Simulation summary

## Ge4Pt4Y3 (space group Immm)
r2SCAN results
Re εr at 633 nm wavelength: 13
imaginary permittivity ε″ at 633 nm: 20

## Ca2Rh2In (space group C2/c)
r2SCAN results
Re εr at 633 nm wavelength: -0.46
imaginary permittivity ε″ at 633 nm: 20

## Ba4Cu3O9Sc (space group Pm-3n)
r2SCAN results
Re εr at 633 nm wavelength: 2.5
imaginary permittivity ε″ at 633 nm: 1.4

## Ba2CuNi4Si4 (space group C2/m)
r2SCAN results
Re εr at 633 nm wavelength: -2.2
imaginary permittivity ε″ at 633 nm: 12

## LaRuSc (space group P4/nmm)
r2SCAN results
Re εr at 633 nm wavelength: 2.3
imaginary permittivity ε″ at 633 nm: 26

## BIr2Mg2Sr (space group P4/mmm)
r2SCAN results
Re εr at 633 nm wavelength: 1.1
imaginary permittivity ε″ at 633 nm: 10

## BaIn4Pd (space group Cmcm)
r2SCAN results
Re εr at 633 nm wavelength: -15
imaginary permittivity ε″ at 633 nm: 16

## GeLaPt (space group P-6m2)
r2SCAN results
Re εr at 633 nm wavelength: -4.6
imaginary permittivity ε″ at 633 nm: 11

## IrTaZn (space group Cmcm)
r2SCAN results
Re εr at 633 nm wavelength: 6.5
imaginary permittivity ε″ at 633 nm: 20

## B6O12Ra2Yb (space group R-3)
r2SCAN results
Re εr at 633 nm wavelength: 2.7
imaginary permittivity ε″ at 633 nm: 0.50

## Pt2YZn2 (space group P21/m)
r2SCAN results
Re εr at 633 nm wavelength: -4.1
imaginary permittivity ε″ at 633 nm: 13

## Mg3RhIn3Ge2 (space group P-62m)
r2SCAN results
Re εr at 633 nm wavelength: -0.61
imaginary permittivity ε″ at 633 nm: 30